First-principles data

rhombohedral Mo-Al compound MoAl<sub>5</sub> [R-3c] | r2SCAN | resistivity times mean free path along worst axis 22.6 ×10⁻¹⁶ Ω m²
Na3Ca2NpSe6 [C2/m] | r²SCAN+rVV10 | electron effective mass 3.80 m_e
trigonal strontium silver gallium fluoride (SrAgGaF<sub>6</sub>) [P-31c] | r2SCAN | distance to the next valence band 0.00 eV
BaYAu [P4/nmm] | r2SCAN | interband ε2 (0.5 eV) 32 | interband ε2 (0.75 eV) 16 | interband ε2 (1 eV) 12 | interband ε2 (1.25 eV) 20 | interband ε2 (1.5 eV) 25 | interband ε2 (2 eV) 9.8